First-principles data

Task: estimate the BLYP result for a free-standing 2D crystal of VReS4 (biaxial strain ε∥ = +2%).
Answer: electron affinity 4.57 eV

Task: estimate the GGA-PBEsol result for a free-standing 2D crystal of GeSb2Te4 (GST124).
Answer: electron affinity 4.17 eV

Task: estimate the DFT-LDA result for a sheet of Pb2SSe (remark: doubtful).
Answer: electron affinity 3.33 eV

Task: estimate the GGA-PBE result for a free-standing 2D crystal of WSeTe (remark: doubtful).
Answer: electron affinity 3.92 eV

Task: estimate the PBE+D3 result for a sheet of Bi2Te2Se.
Answer: electron affinity 4.58 eV

Q: What does r²SCAN give for a sheet of W2MoS6?
A: The electron affinity is 3.97 eV.

Task: estimate the rev-vdW-DF2 result for a free-standing 2D crystal of ordered GeSe0.5S0.5.
Answer: electron affinity 3.35 eV

Task: estimate the HSE result for a free-standing 2D crystal of Sc3SbTe6 (remark: doubtful).
Answer: electron affinity 4.61 eV

Q: What does DFT-LDA give for a free-standing 2D crystal of ordered SnS0.5Se1.5 (remark: doubtful)?
A: The electron affinity is 5.44 eV.

Task: estimate the GGA-PBE result for a sheet of PI3.
Answer: electron affinity 3.98 eV

Q: What does r²SCAN give for a free-standing 2D crystal of ZrSeTe (remark: doubtful)?
A: The electron affinity is 5.19 eV.

Task: estimate the rev-vdW-DF2 result for a free-standing 2D crystal of GeBi2Te4.
Answer: electron affinity 4.31 eV

Task: estimate the r²SCAN result for a free-standing 2D crystal of ordered AlSe0.5S0.5.
Answer: electron affinity 3.87 eV

Q: What does RPBE give for a free-standing 2D crystal of SnPtTe4 (biaxial strain ε∥ = +3.6%)?
A: The electron affinity is 4.85 eV.

Q: What does PBE+D3 give for a free-standing 2D crystal of GaSe (gallium(II) selenide) (uniaxial strain of +3% in the sheet plane, transverse to the shortest primitive vector, no Poisson relaxation)?
A: The electron affinity is 4.22 eV.

Q: What does GGA-PBE give for a free-standing 2D crystal of BiSb5Te9?
A: The electron affinity is 4.40 eV.

Task: estimate the HSE06@PBE result for a free-standing 2D crystal of Zr3Cl4F2 (-1.5% in-plane uniaxial strain perpendicular to the shortest lattice vector).
Answer: electron affinity 2.52 eV

Task: estimate the r²SCAN result for a free-standing 2D crystal of SnSSe (remark: doubtful).
Answer: electron affinity 5.06 eV

Q: What does HSE06@PBE give for a free-standing 2D crystal of ordered Hf0.5Zr0.5S2 (biaxial strain ε∥ = +2%)?
A: The electron affinity is 4.67 eV.

Q: What does r²SCAN give for a sheet of WMoSe4?
A: The electron affinity is 5.18 eV.

Q: What does HSE06@PBE give for a free-standing 2D crystal of ordered PbTe0.5Se0.5 (remark: doubtful)?
A: The electron affinity is 3.21 eV.

Q: What does revTPSS give for a free-standing 2D crystal of As (arsenic) (+1% in-plane uniaxial strain perpendicular to the shortest lattice vector)?
A: The electron affinity is 3.76 eV.

Q: What does WC give for a sheet of MoS2?
A: The electron affinity is 4.20 eV.

Task: estimate the GGA-PBE result for a sheet of BiAsSTe2 (remark: doubtful).
Answer: electron affinity 4.28 eV